Crystal; Space group; Method; Remark; Density of states within about 0.4 eV of the Fermi level [states/eV per atom]
C10H6Cl2AuI4N2; No. 2; rev-vdW-DF2; doubtful: the average over energy may be far from the value at the Fermi level itself, and can even change the other way; 0.112